DFT results

| compound | space group | functional | refractive index at 589 nm (across c) | refractive index at 589 nm (along c) |
|---|---|---|---|---|
| MnTe$_2$O$_5$ | No. 133 | r2SCAN+U shifted to the HSE06 gap | 2.00 | 2.17 |